{"compound": "2H-WS2", "space_group": "P63/mmc", "system": "Ta on W's site next to a vacancy of S, 2H polytype, at the measured lattice, charge -1", "method": "r2SCAN meta-GGA", "remark": "such values missed their lab check, which had only other elements", "initial-state chemical shift of the S 2p binding energy with respect to the defect-free host, averaged over 2 atoms located 3.9 Å from the center of the defect [eV]": -0.40, "initial-state chemical shift of the W 4f binding energy with respect to the defect-free host, averaged over 2 atoms located 4.1 Å from the center of the defect [eV]": -0.50}